| crystal | space group | case | theory | remark | energy measured from that of the P1 ordering with an unlike-pair fraction of 67% [meV/atom] |
|---|---|---|---|---|---|
| Zr₃S₂Te₂Se₂ | P1, no. 1 | P1 order with 60% unlike pairs | HSE06+D3(BJ) | doubtful: it includes the strain energy of another functional's geometry | 0.872 |
| Ag2CdGeTe3S | Cm | Cm order with 50% unlike pairs | LDA | doubtful: it includes the strain energy of another functional's geometry | 4.876 |
| Zn5Te2SSe2 | P1 | P1 order with 39% unlike pairs | Stillinger-Weber (force field) | - | 1.555 |
| BeCu₂SiTeSe₃ | P1, no. 1 | P1 order with 50% unlike pairs | PBEsol+D3 | doubtful: it includes the strain energy of another functional's geometry | 110.0 |
| CuAgAl2S3Te | Pm | - | SCAN0 | doubtful: it includes the strain energy of another functional's geometry | 80.59 |
| ordered AgAlSTe₀.₅Se₀.₅ | P1, no. 1 | P1 order with 58% unlike pairs | LAK | doubtful: it includes the strain energy of another functional's geometry | 85.31 |
| MgIn2SeSTe2 | Pc | - | HSE06 | - | 12.46 |
| AgCuGa2Te3Se | P1 | P1 order with 50% unlike pairs | PBEsol | - | 37.72 |